DFT results

Within a fit to the RPA's screening (on r2SCAN's bands), CdIn$_2$GeN$_4$ (space group #121) is found to have a range-separation parameter of the model dielectric function of 1.35 Å⁻¹.